Computed values

* gaseous GaF2Cl, name: chlorodifluorogallium: binary-encounter-Bethe (BEB) theory on G0W0 levels//ωB97X-D3(BJ) (remark: not checked against measurements) electron energy at the peak of the ionization cross section 98 eV
* H/InN(0001), with the reaction site excluded from the H coverage, reaction B(C2H5)3(g) + NH2* → NH(B(C2H5)2)* + C2H6(g) (exchange with a surface group; the two bonds swap partners) at a surface In atom, 0.75 ML H coverage, H on an adjacent In, 1.30 nm² surface cell: RPBE//r2SCAN+rVV10 (remark: not checked against measurements; the surface rearranged as it relaxed) activation barrier (from an intermediate) 1.36 eV, transition-state energy (relative to the separated reactants) 0.81 eV, reverse barrier (from the adsorbed products) 1.10 eV
* stannic oxide (P4_2/mnm), rutile-type structure, shear on (001) along [010], other stresses relaxed: r2SCAN shear modulus (at small strain) 99 GPa
* a-SiO2 (4.1 OH/nm²), band of the C-C stretch of CH3 bonded to C (the lower in wavenumber of 2 such; 2 modes per cell) at the reacting site after the step O-H* + SiMe3(NEt2) → O-SiMe2(NEt2)* + CH4, cell area 1.5 nm²: r2SCAN+rVV10 (remark: not checked against measurements; one small patch, and a learned potential made the glass; the product may have lower forms) infrared intensity (per cell, field normal to the surface) 5.3 km/mol
* gallium(III) nitride, Fe-on-Ga substitution adjacent to Li at an interstitial site, charge 0, spin 2, about Cs symmetry, nucleus: Ga with 4 N at 1.92 to 1.95 Å, 3.01 Å from the atom with the most spin: r2SCAN on HSE06 geometries (remark: the isotropic part lacks core polarization; in a test radical the isotropic part was over 25% off the all-electron value) isotropic ⁶⁹Ga hyperfine coupling a 9.63 MHz, axial ⁶⁹Ga hyperfine coupling b (A∥ = a + 2b) 0.81 MHz
* amorphous indium gallium zinc oxide with an atomic ratio of In:Ga:Zn = 2:1:3, H atom (neighbours In at 1.82 Å (which has 4 O), Zn at 1.83 Å (4 O); nearest O at 2.49 and 2.54 Å; H at 2.17 Å) at an O vacancy holding two H (charge 0; as two H on metals; the missing O was bonded to 3 In and 1 Zn; nearest metals In at 2.0 Å, Zn at 2.3 Å, In at 2.5 Å, In at 2.5 Å and Zn at 2.6 Å): r2SCAN (remark: such values missed their lab check, which had only other elements; a learned potential made the glass) quadrupole coupling C_Q of ²H 0.042 MHz, field-gradient asymmetry η 0.58
* Zn3MgSe4 (P-43m), K-on-Mg substitution, alloy with an ordered atomic arrangement: HSE06 distance from the K atom to its nearest neighbour, Se (charge +1) 2.94 Å, displacement of the K atom from the lattice site (charge +1) 1.27 Å, distance from the K atom to its nearest neighbour, Se (charge -1) 2.86 Å, displacement of the K atom from the lattice site (charge -1) 0.09 Å
* paratellurite (tellurium(IV) oxide), Au at an interstitial site, μi = μi(pure element) for every species: rev-vdW-DF2 with HSE06 band edges (remark: a lower state may be missing; not checked against measurements) formation energy with Fermi level in mid gap 2.84 eV, most stable charge with Fermi level in mid gap 1 e
* amorphous indium-zinc oxide (2:1 In:Zn), H atom (of a hydroxyl; nearest O at 1.000 and 2.70 Å; its O has Zn at 2.03 Å (which has 4 O), In at 2.17 Å (6 O), In at 2.40 Å (6 O); H at 1.49 Å) at two interstitial H from a split H2 (charge 0; as one H on metal and a hydroxyl; the metals nearest to either H are Zn at 1.6 Å, Zn at 2.4 Å, In at 2.5 Å, Zn at 2.6 Å and In at 2.7 Å): HSE06 on r2SCAN geometries (remark: such values missed their lab check, which had only other elements; a learned potential made the glass) quadrupole coupling C_Q of ²H 0.204 MHz, field-gradient asymmetry η 0.04
* bilayer of GaSe-type Ga2SSe (S-Ga-Ga-Se from the bottom) midway between AbbA BccB and AbbA CaaC stacking, site order: bottom to top, uppercase = anion: HSE06-D3(BJ) on r2SCAN+rVV10 geometries (remark: not checked against measurements) electrostatic potential step (vacuum above minus below) 428.3 mV
* HfO2/SiO2 gate stack on Si0.75Ge0.25(001) biaxially strained to Si, Si atom (bonded to 2 O at 1.61 to 1.89 Å, 1 S at 2.06 Å and 1 Si at 2.35 Å; bonded to the added S; at the Si0.75Ge0.25/SiO2 interface at the channel's upper face) at a Si dangling bond (backed by one Ge, one O and one Si) with added S (charge +1; at the Si0.75Ge0.25/SiO2 interface at the channel's upper face) in a stack: r2SCAN ΔSCF on HSE06 geometries (remark: atoms' shifts narrowly missed their lab check; one small model of the interface; the alloy is an ordered stand-in; the defect has rebonded away from its first site; the frozen core made Si's shifts 12% too large in test molecules) core-level Si 2p binding-energy shift (relative to the same atom without the defect) 1.78 eV
* Si-site In near the a-SiO2/a-InGaZnO4 interface, z = 2.1 Å into a-SiO2 (z = 0 at interface 1), bonding neighbors: 4 O: TASK (remark: one site in one model; includes a wider rearrangement of the stack; involves a charge at which the stack's own anions bond to each other; not converged with the cell's size; its depth differs with its charge; the same calculation in HSE06 missed its lab check) effective correlation energy U (charge 0) 0.29 eV
* gaseous NbF4(OiPr), name: tetrafluoro(isopropoxo)niobium: binary-encounter-Bethe (BEB) theory on G0W0 levels//ωB97X-D3(BJ) (remark: not checked against measurements) total electron-impact ionization cross section at 15 eV 0.529 Å², total electron-impact ionization cross section at 20 eV 3.77 Å², total electron-impact ionization cross section at 30 eV 9.50 Å², total electron-impact ionization cross section at 50 eV 15.2 Å², total electron-impact ionization cross section at 70 eV 17.3 Å², total electron-impact ionization cross section at 100 eV 18.0 Å²
* molybdenum mononitride (Pnma), S at an interstitial site, S on the N site with the host atom pushed off it, p(H2S) = p(H2) = 1 bar, assuming no compound formation: RPBE on rescaled r2SCAN geometries (remark: not checked against measurements; the defect's cell may have distorted, which slightly raises its energy; the small cell strains the interstitial, raising its energy) log10 of the solubility in S atoms per host atom (100 °C) -61.2, log10 of the solubility in S atoms per host atom (400 °C) -35.2, log10 of the solubility in S atoms per host atom (800 °C) -23.0
* β-Si3N4(0001) covered with NH2 (6.0 nm⁻²) and NH (6.0 nm⁻²), band of the scissor of NH2 bonded to Si (3 modes per cell) at the reacting site before the step N-H* + RuCp2 → N-Ru(C5H5)* + CpH, cell area 1.5 nm²: rev-vdW-DF2 (remark: not checked against measurements) infrared intensity (per cell, field normal to the surface) 87 km/mol
* reaction Ir(acac)(CO)2* + O* → Ir(acac)(CO)* + CO2* on Ir(211) precovered with 7.7 O per nm², 1.82 nm² cell, acac: acetylacetonate: harmonic transition-state theory on optB88-vdW//rev-vdW-DF2 (remark: the same calculation in rev-vdW-DF2 missed its lab check on clean surfaces' barriers; an adsorbed state may be short-lived; it may split as it lands; the path may rise further; only an estimate, as no saddle converged; may be too fast, as any rise to the separated fragments isn't counted) log10 of the forward rate constant in s⁻¹ (200 °C, per site at unit coverages) 3.6, log10 of the forward rate constant in s⁻¹ (300 °C, per site at unit coverages) 5.2, log10 of the forward rate constant in s⁻¹ (400 °C, per site at unit coverages) 6.4